DFT results

r²SCAN gives an In atom (neighbours O at 2.02, 2.07, 2.12, 2.13 and 2.64 Å; nearest metal Zn at 3.03 Å; 2.85 Å from the defect) at interstitial H (charge +1; as a hydroxyl; nearest metals Ga at 2.3 Å, Ga at 2.3 Å, Zn at 2.5 Å, In at 2.9 Å and In at 3.0 Å) in a-InGaZnO4 (low density, 5.53 g/cc) (remark: not checked against measurements; a learned potential made the glass; includes a lasting rearrangement of the glass; without the cell's charged background, about 0.2 eV higher per unit of positive charge; with the core hole its sign may differ) an initial-state chemical shift of the In 1s binding energy from its mean in the defect-free film of 0.07 eV and an initial-state In 1s core-level binding energy shift relative to the same atom in the defect-free structure of 0.34 eV.
r²SCAN predicts that an In atom (neighbours O at 2.11, 2.14, 2.15, 2.17 and 2.18 Å; nearest metal Ga at 3.17 Å; 2.36 Å from the defect) at an O vacancy (charge +2; the missing O was bonded to 4 In; nearest metals In at 2.1 Å, In at 2.4 Å, In at 2.5 Å, In at 2.6 Å and Zn at 3.7 Å) in amorphous multicomponent oxide with In, Ga and Zn cations in a mole ratio of 5:1:3 (remark: not checked against measurements; a learned potential made the glass; without the cell's charged background, about 0.2 eV higher per unit of positive charge; with the core hole its sign may differ) has an initial-state chemical shift of the In 1s binding energy from its mean in the defect-free film of 0.40 eV and an initial-state In 1s core-level binding energy shift relative to the same atom in the defect-free structure of 0.61 eV.
r²SCAN predicts that an In atom (bonded to 5 O; to 6 O without the defect; 2.61 Å from the defect) at interstitial H (charge +1; as a hydroxyl; nearest metals In at 2.5 Å, In at 2.6 Å, In at 2.6 Å, In at 2.9 Å and In at 3.1 Å) in amorphous In-Ga-Zn oxide (In:Ga:Zn = 10:1:1) (remark: not checked against measurements; a learned potential made the glass; without the cell's charged background, about 0.2 eV higher per unit of positive charge; with the core hole its sign may differ) has an initial-state chemical shift of the In 1s binding energy from its mean in the defect-free film of 0.15 eV and an initial-state In 1s core-level binding energy shift relative to the same atom in the defect-free structure of 0.16 eV.
r²SCAN predicts that an In atom (bonded to 5 O and 1 H; to 6 O without the defect; 1.92 Å from the defect) at interstitial H (charge -1; as H on metal; nearest metals In at 1.9 Å, In at 1.9 Å, Ga at 2.7 Å, Zn at 3.0 Å and Zn at 3.0 Å) in amorphous multicomponent oxide with In, Ga and Zn cations in a mole ratio of 3:1:1 (remark: not checked against measurements; a learned potential made the glass; usually not the lowest form at this charge; includes a lasting rearrangement of the glass; without the cell's charged background, about 0.2 eV higher per unit of positive charge; with the core hole its sign may differ) has an initial-state chemical shift of the In 1s binding energy from its mean in the defect-free film of 0.07 eV and an initial-state In 1s core-level binding energy shift relative to the same atom in the defect-free structure of 0.05 eV.
r²SCAN predicts that an In atom (bonded to 5 O; to 6 O without the defect; 3.93 Å from the defect) at interstitial H (charge +1; as a hydroxyl; nearest metals Zn at 2.3 Å, In at 2.6 Å, Ga at 2.7 Å, In at 2.7 Å and In at 2.9 Å) in amorphous multicomponent oxide with In, Ga and Zn cations in a mole ratio of 4:1:1 (remark: not checked against measurements; a learned potential made the glass; includes a lasting rearrangement of the glass; without the cell's charged background, about 0.2 eV higher per unit of positive charge; with the core hole its sign may differ) has an initial-state chemical shift of the In 1s binding energy from its mean in the defect-free film of -0.01 eV and an initial-state In 1s core-level binding energy shift relative to the same atom in the defect-free structure of 0.11 eV.
r²SCAN predicts that an In atom (neighbours O at 2.07, 2.09, 2.14, 2.24 and 2.29 Å; nearest metal Zn at 3.02 Å) in amorphous In-Ga-Zn oxide (In:Ga:Zn = 1:3:2) (defect-free, quenched sample 5) (remark: not checked against measurements; a learned potential made the glass) has an initial-state chemical shift of the In 1s binding energy from its mean in the defect-free film of -0.23 eV.
r²SCAN gives an In atom (bonded to 5 O; 3.77 Å from the defect) at interstitial H (charge -1; as H on metal; nearest metals In at 1.8 Å, In at 1.9 Å, Zn at 2.9 Å, In at 3.0 Å and Zn at 3.4 Å) in amorphous indium zinc oxide with an atomic In:Zn ratio of 2:1 (remark: not checked against measurements; a learned potential made the glass; usually not the lowest form at this charge; without the cell's charged background, about 0.2 eV higher per unit of positive charge; with the core hole its sign may differ) an initial-state chemical shift of the In 1s binding energy from its mean in the defect-free film of -0.05 eV and an initial-state In 1s core-level binding energy shift relative to the same atom in the defect-free structure of 0.03 eV.
r²SCAN gives an In atom (bonded to 6 O; 3.60 Å from the defect) at interstitial H (charge -1; as a hydroxyl; nearest metals In at 2.6 Å, In at 2.8 Å, In at 2.8 Å, In at 2.9 Å and Ga at 3.0 Å) in amorphous indium gallium oxide with an atomic In:Ga ratio of 3:1 (remark: not checked against measurements; a learned potential made the glass; the structure isn't a minimum in HSE06; it may ionize in a larger cell; metals trap two of the electrons, and in HSE06 such forms are almost never as stable as charge +1; includes a lasting rearrangement of the glass; without the cell's charged background, about 0.2 eV higher per unit of positive charge; with the core hole its sign may differ) an initial-state chemical shift of the In 1s binding energy from its mean in the defect-free film of -0.13 eV and an initial-state In 1s core-level binding energy shift relative to the same atom in the defect-free structure of -0.16 eV.
r²SCAN predicts that an In atom (bonded to 6 O; 2.59 Å from the defect) at an O vacancy holding one H (charge +1; as H on metal; the missing O was bonded to 3 In and 1 Zn; nearest metals Zn at 1.8 Å, In at 2.1 Å, In at 2.5 Å, In at 2.6 Å and Zn at 3.6 Å) in amorphous multicomponent oxide with In, Ga and Zn cations in a mole ratio of 3:1:2 (remark: not checked against measurements; a learned potential made the glass; without the cell's charged background, about 0.2 eV higher per unit of positive charge; with the core hole its sign may differ) has an initial-state chemical shift of the In 1s binding energy from its mean in the defect-free film of 0.06 eV and an initial-state In 1s core-level binding energy shift relative to the same atom in the defect-free structure of 0.22 eV.
r²SCAN gives an In atom (with a share of the trapped electrons; neighbours O at 2.19, 2.22, 2.26 and 2.26 Å; nearest metal Zn at 2.78 Å; 1.53 Å from the defect) at an O vacancy (charge 0; the missing O was bonded to 3 In and 2 Zn; nearest metals In at 1.5 Å, Zn at 2.2 Å, Zn at 2.3 Å, In at 2.6 Å and In at 2.6 Å) in amorphous indium zinc oxide with an atomic In:Zn ratio of 1:5 (remark: not checked against measurements; a learned potential made the glass; with the core hole its sign may differ) an initial-state chemical shift of the In 1s binding energy from its mean in the defect-free film of 0.22 eV and an initial-state In 1s core-level binding energy shift relative to the same atom in the defect-free structure of 0.63 eV.
r²SCAN gives an In atom (bonded to 6 O; 3.48 Å from the defect) at an O vacancy holding one H (charge +1; as H on metal; the missing O was bonded to 3 In; nearest metals In at 2.1 Å, In at 2.3 Å, In at 3.1 Å, In at 3.7 Å and In at 3.9 Å) in amorphous In2O3 (remark: not checked against measurements; a learned potential made the glass; includes a lasting rearrangement of the glass; without the cell's charged background, about 0.2 eV higher per unit of positive charge; with the core hole its sign may differ) an initial-state chemical shift of the In 1s binding energy from its mean in the defect-free film of 0.10 eV and an initial-state In 1s core-level binding energy shift relative to the same atom in the defect-free structure of -0.06 eV.
r²SCAN predicts that an In atom (bonded to 6 O; 3.32 Å from the defect) at interstitial H (charge -1; as H on metal; nearest metals Ga at 1.5 Å, In at 2.3 Å, Zn at 2.5 Å, Zn at 2.5 Å and Zn at 3.1 Å) in amorphous multicomponent oxide with In, Ga and Zn cations in a mole ratio of 1:1:4 (remark: not checked against measurements; a learned potential made the glass; usually not the lowest form at this charge; includes a lasting rearrangement of the glass; without the cell's charged background, about 0.2 eV higher per unit of positive charge; with the core hole its sign may differ) has an initial-state chemical shift of the In 1s binding energy from its mean in the defect-free film of 0.16 eV and an initial-state In 1s core-level binding energy shift relative to the same atom in the defect-free structure of 0.28 eV.
r²SCAN gives an In atom (bonded to 5 O; 3.50 Å from the defect) at interstitial H (charge +1; as a hydroxyl; nearest metals In at 2.7 Å, Ga at 2.7 Å, In at 2.7 Å, Ga at 2.8 Å and In at 2.9 Å) in amorphous indium gallium oxide with an atomic In:Ga ratio of 1:1 (remark: not checked against measurements; a learned potential made the glass; includes a lasting rearrangement of the glass; without the cell's charged background, about 0.2 eV higher per unit of positive charge; with the core hole its sign may differ) an initial-state chemical shift of the In 1s binding energy from its mean in the defect-free film of 0.04 eV and an initial-state In 1s core-level binding energy shift relative to the same atom in the defect-free structure of 0.10 eV.
r²SCAN predicts that an In atom (bonded to 6 O; 2.53 Å from the defect) at interstitial H (charge -1; as a hydroxyl; nearest metals Ga at 2.3 Å, In at 2.5 Å, In at 2.7 Å, In at 2.9 Å and Zn at 3.2 Å) in amorphous multicomponent oxide with In, Ga and Zn cations in a mole ratio of 2:2:1 (remark: not checked against measurements; a learned potential made the glass; metals trap two of the electrons, and in HSE06 such forms are almost never as stable as charge +1; without the cell's charged background, about 0.2 eV higher per unit of positive charge; with the core hole its sign may differ) has an initial-state chemical shift of the In 1s binding energy from its mean in the defect-free film of -0.27 eV and an initial-state In 1s core-level binding energy shift relative to the same atom in the defect-free structure of -0.02 eV.
r²SCAN predicts that an In atom (bonded to 6 O; 3.99 Å from the defect) at an O vacancy (charge 0; the missing O was bonded to 3 In and 1 Zn; nearest metals In at 1.2 Å, Zn at 2.1 Å, In at 2.3 Å, In at 3.1 Å and In at 3.2 Å) in amorphous indium zinc oxide with an atomic In:Zn ratio of 1:2 (remark: not checked against measurements; a learned potential made the glass; the structure isn't a minimum in HSE06; with the core hole its sign may differ) has an initial-state chemical shift of the In 1s binding energy from its mean in the defect-free film of 0.17 eV and an initial-state In 1s core-level binding energy shift relative to the same atom in the defect-free structure of 0.13 eV.
r²SCAN predicts that an In atom (bonded to 5 O; 2.68 Å from the defect) at an O vacancy (charge +2; the missing O was bonded to 2 In, 1 Ga and 1 Zn; nearest metals Zn at 1.8 Å, Ga at 2.5 Å, In at 2.6 Å, In at 2.7 Å and Zn at 3.5 Å) in amorphous multicomponent oxide with In, Ga and Zn cations in a mole ratio of 4:2:3 (remark: not checked against measurements; a learned potential made the glass; the structure isn't a minimum in HSE06; without the cell's charged background, about 0.2 eV higher per unit of positive charge; with the core hole its sign may differ) has an initial-state chemical shift of the In 1s binding energy from its mean in the defect-free film of 0.37 eV and an initial-state In 1s core-level binding energy shift relative to the same atom in the defect-free structure of 0.32 eV.